## Ni$_5$Al$_3$ [No. 65], 0.2 at.% excess Al, with the a axis shorter than b
RPBE + dilute-defect thermodynamics results
remark: the same calculation in r2SCAN missed its lab check on diffusion in compounds
effective Arrhenius activation energy at 300 °C for vacancy-mechanism diffusion along [010] via V_Al, vacancy formation included: 3.53 eV
effective Arrhenius activation energy at 300 °C for vacancy-mechanism diffusion along [010] via V_Ni, vacancy formation included: 1.98 eV
apparent activation energy for b-axis diffusion at 300 °C, Ni interstitial mechanism, formation plus migration: 3.91 eV

## amorphous HfO2 with 6.7 OH per nm², surface O atom (bonded to 3 Hf, and to In of the adsorbate; 2.5 Å below the adsorbate-free surface's top heavy atom) beside intact adsorbed InMe3, coverage 0.84 per nm²
r²SCAN+rVV10 results
remark: one small patch, and a learned potential made the glass
smallest bonded O–Hf distance: 2.17 angstrom
length of the longest oxygen–hafnium bond: 2.31 angstrom
d(O–In_ads): 2.35 angstrom

## diffusion of subsurface N toward the Al/Ir-terminated IrAl(110) surface, 2.0 N atoms/nm², from its most stable site up to 2.15 Å deep to that on the surface
RPBE on rescaled rev-vdW-DF2 geometries results
remark: not checked against measurements
overall energy barrier without zero-point correction: 0.05 eV

## amorphous Si$_2$N$_2$O (1.7 NH$_2$/nm², 3.4 OH/nm², 3.4 NH/nm²), reaction O-H* + Hf(NMe2)4 → O-Hf(NMe2)3* + HNMe2 (with further changes of bonds; Hf(NMe2)4 = tetrakis(dimethylamido)hafnium), 1.18 nm² cell
rev-vdW-DF2//r²SCAN+rVV10 results
remark: r2SCAN+rVV10 missed its lab check on barriers; crowded by its periodic images; its edge-sharing tetrahedra may be unusually reactive; one patch of a glass that a learned potential made; the adsorbed molecule has a nearly broken bond; the slab has a lower form
ΔE‡ (from the adsorbed state): -0.03 eV

## otherwise clean Si(001)-(2×1) with a Ge top layer, reaction SiCl3* → SiCl2* + Cl* (decomposition of an adsorbed fragment; the group's Cl moves to a surface Ge atom that is two bonds from its site, and its Si atom bonds to a surface Ge atom that is two bonds from its site) at the two atoms of one dimer (Ge-SiCl3 and Ge-Cl), 2.36 nm² cell
r²SCAN+rVV10 results
ZPE correction to E$_a$: -0.02 eV

## rutile GeO2 [P42/mnm], Cl on O's site, charge +1
HSE06 hybrid DFT results
remark: rough, as an atom is too loosely held to be harmonic
spring constant for stretching between chlorine and the closest germanium atom: 9.7 eV/Å²
k$_{stretch}$(Cl–Ge) for the 2nd–3rd closest Ge atoms to Cl: 10.7 eV/Å²

## 4H-SiC, Ti interstitial, 4H polytype, charge 0, spin 1, about Cs symmetry, nucleus: Ti with 6 C at 2.13 to 2.36 Å and 6 Si at 2.20 to 2.46 Å, part of the defect and with the most spin
HSE06 hybrid DFT results
remark: not checked against measurements; the ground state is unsure
e²qQ/h of ⁴⁷Ti: 16.5 MHz
η: 0.21

## bare NiAl(110), Si atom (bonded to H and N, and to 2 Ni of the surface) of intact adsorbed SiH3(NiPr2), coverage 1.08 per nm²
r²SCAN ΔSCF on r²SCAN+rVV10 geometries results
remark: not checked against measurements; partly dissociated, with a bond stretched by over 18%
Si 2p3/2 CLS (reference: Si bonded to 3 H and N in SiH$_3$(NiPr$_2$) gas, WF of the adsorbate-free surface added): -1.15 eV
initial-state part of the Si 2p3/2 shift (relative to Si bonded to 3 H and N in gaseous SiH3(NiPr2), after adding the adsorbate-free surface's work function): 1.81 eV
final-state (screening) part of the Si 2p3/2 shift (relative to Si bonded to 3 H and N in gaseous SiH3(NiPr2), after adding the adsorbate-free surface's work function): -2.96 eV

## Ru(0001), with a quarter layer of O in hcp hollows (2×2), Br atom (in Br2Si; bonded to Si) of reacted SiBr4 (split into Br2Si (on O and Ru) and 2 × Br (on Ru)), coverage 0.99 per nm²
r²SCAN ΔSCF on r²SCAN+rVV10 geometries results
remark: its lab check passed, but had no case like this; other products may be lower
Br 3d5/2 core-level binding energy relative to E$_F$ (calibrated against one experimental peak): 68.74 eV

## bond scission in CHCC* to give CH* and C2* on Si-terminated CoSi$_2$(111) with a pre-existing O adlayer of 8.1 atoms per nm², 1.12 nm² cell
rev-vdW-DF2 results
remark: not checked against measurements; the surface itself rearranges; the layer rearranges into a lower form than its reference; an adsorbed state may be short-lived; the layer has a lower arrangement that the search missed; the search may have missed a lower arrangement of the layer; may include a further rebuilding of the surface
reaction energy with each species adsorbed separately: 1.35 eV

## GaAl$_7$N$_8$ [No. 8], W interstitial, an ordered alloy
r²SCAN with HSE06 band edges results
remark: a lower state may be missing; spin-orbit coupling matters here, and is left out; less sure for a partly filled d or f shell; an unsure finite-size correction; the host's gap may be too narrow
(3+/4+) CTL above the VBM: 1.31 eV
(3+/4+) CTL below the CBM: 3.92 eV
(2+/3+) CTL above the VBM: 2.13 eV
(2+/3+) CTL below the CBM: 3.10 eV

## As substituting for Si at the Σ5 (310)[001] symmetric tilt grain boundary in diamond-cubic Si, substituting for Si 3.6 Å from the boundary plane, charge +1, one solute atom per 0.94 nm²
r2SCAN meta-GGA results
remark: not checked against measurements; no finite-size charge correction
dopant or impurity segregation energy, bulk Si substitutional site as zero (negative if trapped): -0.01 eV

## gaseous C2F3Cl, name: chlorotrifluoroethylene
ωB97X-D3(BJ) results
lowest Hirshfeld partial charge on any F atom: -0.06 e
most positive stockholder (Hirshfeld) charge of any F atom: -0.04 e
lowest Hirshfeld partial charge on any C atom: 0.01 e
most positive stockholder (Hirshfeld) charge of any C atom: 0.11 e
Cl partial atomic charge (Hirshfeld): 0.03 e

## interstitial H atom near the interface of a Si$_3$N$_4$ layer on Si(001), 0.2 Å into the Si from interface 2, bonded to 1 N at charge +1, bonded to 1 Si at charge -1
TASK results
remark: one site in one model; includes a wider rearrangement of the stack; its depth differs with its charge; the same calculation in HSE06 missed its lab check
defect effective U parameter centered on charge state 0: -3.23 eV

## amorphous indium zinc oxide with an atomic In:Zn ratio of 1:5, Zn atom (bonded to 4 O at 1.95 to 2.06 Å), defect-free, quenched sample 2
r2SCAN meta-GGA results
remark: such values missed their lab check; a learned potential made the glass
⁶⁷Zn quadrupole coupling constant (C_Q): 9.0 MHz
quadrupole asymmetry parameter η: 0.62

## reaction cyclo[CH2CH2CH2CH2CH2CH2]* → cyclo[CH2CH2CH2CH2CH2CH]* + H* on Si-terminated TiSi(210) (axes b < c < a)
rev-vdW-DF2 results
carbon-hydrogen distance in the activated complex (bond being broken): 1.81 angstrom
magnitude of the TS imaginary frequency with the slab atoms held fixed: 830 cm^-1
transition-state net Bader charge of the adsorbate: -0.55 e
ΔZPE‡ (forward): -0.21 eV

## MgCp2 adsorbed on dried amorphous SiO2, with strained, exposed Si and 1.4 free OH per nm², coverage 0.69 per nm², intact
r²SCAN+rVV10 results
remark: partly dissociated, with a bond stretched by over 18%; one small patch, and a learned potential made the glass; the surface is metastable, as it has a lower form; at best metastable, as a reacted form is lower in r2SCAN+rVV10
net Bader charge of the adsorbate: 0.19 e
vacuum level shift ΔE$_{vac}$ due to adsorption: -0.81 eV

## NH$_3$ on hydroxylated m-ZrO$_2$(-111) (2.3 terminal OH, 2.3 bridging OH, 2.3 H$_2$O per nm²), coverage 0.75 per nm², intact
rev-vdW-DF2//r²SCAN+rVV10 results
remark: not checked against measurements
E$_{slab}$+ads − E$_{slab}$ − E$_{ads}$,free: -1.03 eV

## amorphous TiO2 with 4.1 OH per nm², reaction [C5H7O2]* + MoO2Cl2 → Cl* + [C5H7O2]MoO2Cl* at a full inhibitor layer of acetylacetone (enol) (bound by Hacac + OH* → C5H7O2* + H2O; 2.0 per nm²), less one molecule per cell,, 1.46 nm² cell, gas at 10 Pa
transition-state theory on optB88-vdW//r²SCAN+rVV10 results
remark: not checked against measurements; one patch of a glass that a learned potential made; with estimated vibrations
decadic logarithm of the rate coefficient in s⁻¹ for reaction out of the adsorbed state at 400 °C: 5.0

## Ir [Fm-3m], jump of one solute Fe atom into a neighboring Ir vacancy, 2.72 Å jump with fractional vector 0, 0.5, 0.5
r2SCAN meta-GGA results
remark: not checked against measurements
energy barrier E$_b$: 1.21 eV

## gaseous Ti(SH)2, name: bis(sulfanyl)titanium
CCSD(T)//ωB97X-D3(BJ) results
remark: not checked against measurements; a ground state's spin is unsure
adiabatic electron affinity (EA_a): 1.42 eV

## amorphous indium gallium zinc oxide with an atomic ratio of In:Ga:Zn = 1:3:6, Zn atom (bonded to 4 O at 1.94 to 2.05 Å), defect-free, quenched sample 4
HSE06 on r²SCAN geometries results
remark: such values missed their lab check; a learned potential made the glass
⁶⁷Zn quadrupole coupling constant (C_Q): 17.5 MHz

## WC [P-6m2], randomly placed N atoms on C sites, 2.9 per 100 lattice sites, or 6% of the C sites
GGA-PBEsol results
calculated density: 15.9 g/cm3
volume change relative to the perfect crystal with the same number of lattice sites (uncertainty at least 0.5 percentage points): -0.2 %

## Cu atom inserted into amorphous WO$_3$, Fermi level at mid-gap
PBEsol on r²SCAN geometries results
remark: not checked against measurements; a learned potential made the glass
equilibrium charge state: 2 e